AsCdSbSn (R3m) was studied in PET-OMat-S (machine-learned potential), where its atomic volume equals 33.0 Å³/atom.
Within HSE06 hybrid DFT, Ge incorporated on the Sb sublattice (Ge_Sb) in CNb₂Sb (R-3m) (1 in 13) (remark: doubtful) is found to have an energy of substitution of 0.10 eV.
Ag incorporated on the Mg sublattice (Ag_Mg) in Au₂MgMn (P4/mmm) (1 in 8) was studied in SevenNet-l3i5 (machine-learned potential), where its energy of substitution equals 0.66 eV.
Cd incorporated on the Co sublattice (Cd_Co) in Co₃V (Pm-3m) (1 in 24) was studied in r2SCAN+SOC, where its DOS near EF (about ±0.4 eV) equals 0.820 states/eV per atom.
As substituting for N (next to 1 Ge, 1 Hf and 2 Si) in HfGe3Si2N8 (C2/m) (1 in 16) was studied in HSE06 hybrid DFT (remark: doubtful: it includes the strain energy of another functional's geometry), where its energy of substitution equals 3.81 eV.
Within r2SCAN meta-GGA, Mo incorporated on the Cr sublattice (Mo_Cr) in CrTa₃W₄ (P4/mmm) (1 in 4) is found to have an energy of substitution of -0.65 eV.
Within TM, Re incorporated on the Pt sublattice (Re_Pt) in PtTe (R-3m) (1 in 14) is found to have a DOS near EF (about ±0.4 eV) of 0.476 states/eV per atom.
Within WC, a (101)-oriented surface of Ca₃Y (P4/nmm) (11.1 Å film) (remark: doubtful: it includes the strain energy of another functional's geometry) is found to have a surface energy of 0.80 J/m².
Within r2SCAN meta-GGA, S incorporated on the N sublattice (S_N) (site 2 of 2) in AsIn₆N₂P₃ (P3m1) (1 in 8) (remark: doubtful: the moment doesn't fit the electron count, so bands are partly filled on this k-mesh) is found to have a net μ_spin per cell of 0.776 μB and a largest local magnetic moment (spin contribution) of 0.058 μB.
The (001) surface of La4Zn2O (I4/mmm) (7.3 Å film) was studied in GAM, where its work function φ equals 2.22 eV.
BiIn₄La₃O₁₂ (Pm) was studied in r2SCAN-L, where its harmonic average of the effective mass of holes over crystal directions equals 2.776 m_0.
Bi substituting for Se in wurtzite ZnSe (P63mc) (1 in 18) was studied in r2SCAN meta-GGA, where its a-axis length equals 4.014 angstrom, its cell parameter along the c axis equals 6.645 angstrom, its avg. dopant–NN distance (4 neighbors) equals 2.641 angstrom and its change in average atomic volume equals 1.835 %.
O₇Sc₂Zr₂ (C2/m) was studied in r2SCAN meta-GGA, where its atomic volume equals 14.7 Å³/atom.
A (001) film of Al₁₂Cr (about 8 Å thick, with Zn for the outermost Al) was studied in DFT (PBEsol), where its DOS near EF (about ±0.2 eV) equals 0.444 states/eV per atom and its largest local magnetic moment (spin contribution) equals 2.000 μB.
Within DFT-LDA, a (001)-oriented surface of Nb₂W (I4/mmm) (14.6 Å film) is found to have a work function φ of 3.45 eV.
Ta2GaC MAX phase (P63/mmc) was studied in optPBE-vdW, where its DOS near EF (about ±0.4 eV) equals 0.371 states/eV per atom.
Within MGGAC, Ni substituting for Fe in C15 YbFe2 (Fd-3m) (1 in 16) (remark: 4f moments left out) is found to have a DOS near EF (about ±0.4 eV) of 0.938 states/eV per atom, a spin polarization near the Fermi level of -63.45 %, a net μ_spin per cell of 34.32 μB and a largest local magnetic moment (spin contribution) of 2.502 μB.
A (100)-oriented surface of BaMgO₅Y₂ (Immm) (5.6 Å film) was studied in vdW-DF-cx (remark: doubtful: it includes the strain energy of another functional's geometry), where its surface energy equals 1.57 J/m².
NaBaSr3Ta3O12 (R-3m) was studied in r2SCAN meta-GGA (remark: doubtful), where its harmonic average of the effective mass of holes over crystal directions equals 1.167 m_0.
Within r2SCAN meta-GGA, a neutral Nb monovacancy (V_Nb) (site 1 of 2) in Al₁₂Nb₂TiW (Cmm2) (48-atom cell) is found to have a DOS near EF (about ±0.4 eV) of 0.239 states/eV per atom.
A (010)-oriented surface of CsNO₃Os (Pnma) (3.6 Å film) was studied in DFT (PBEsol), where its surface energy equals 0.12 J/m².
Within DFT (PBEsol), a (110)-oriented surface of CoInIrSc (F-43m) (4.4 Å film) is found to have a work function φ of 3.77 eV.
Within HSE06 hybrid DFT, a (110)-oriented surface of Al₂IrRu₃Ta₂ (P4mm) (8.7 Å film) is found to have a theoretical electronic band gap of 0.00 eV.
A (101)-oriented surface of scheelite LuO₄V (9.0 Å film) was studied in HISS, where its ionization potential (IP) equals 7.76 eV.
Within r2SCAN meta-GGA, a (110)-oriented surface of GeIn₂STe₂ (I4mm) (11.8 Å film) (remark: doubtful) is found to have a work function φ of 4.18 eV.
A neutral Nb vacancy (site 2 of 3) in Nb5Ge (Cmmm) (24-atom cell, Ge-rich) was studied in vdW-DF3-opt1 (remark: doubtful: it includes the strain energy of another functional's geometry), where its formation energy E_f equals 2.79 eV.
Within HSE06+D3, a sheet of BiInS (C2/m) (3 layers) is found to have a cleaving energy of 0.26 J/m².
A sheet of 2H-S₂Sn (1 layer) was studied in rev-vdW-DF2, where its me* equals 0.38 m_0.
Within r2SCAN meta-GGA, Pb incorporated on the Sn sublattice (Pb_Sn) in SnTa₃ (P4/mmm) (1 in 8) is found to have an energy of substitution of 1.13 eV.
Cl incorporated on the S sublattice (Cl_S) in SSc₂ (P6₃mc) (1 in 8) was studied in WC (remark: doubtful: the average over energy may be far from the value at the Fermi level itself, and can even change the other way), where its DOS near EF (about ±0.4 eV) equals 0.988 states/eV per atom.
A (001) film of Ni₃P (about 10 Å thick, with Pt for the outermost Ni) was studied in HSE06 hybrid DFT, where its theoretical electronic band gap equals 0.00 eV.
La₄Ni₃Sb₈ (P-4m2) was studied in r2SCAN meta-GGA, where its a-axis length equals 4.420 angstrom and its cell parameter along the c axis equals 20.04 angstrom.